DFT results

Crystal	Case	Functional	d(H–O) at the TS (bond formed) [Å]	d(Ga–O) at the TS (bond formed) [Å]	R(O-H) in the transition-state geometry, bond broken [Å]	R(Ga-O) in the transition-state geometry, bond broken [Å]	Lower bound on the imaginary frequency of the transition state [1/cm]
hydroxylated β-Ga2O3(010), with 5.8 terminal OH and 5.8 bridging OH per nm²	reaction OH* + tBuOH → OtBu* + H2O (surface group's replacement), 1.37 nm² cell	r2SCAN+rVV10	1.11	1.95	1.31	2.23	282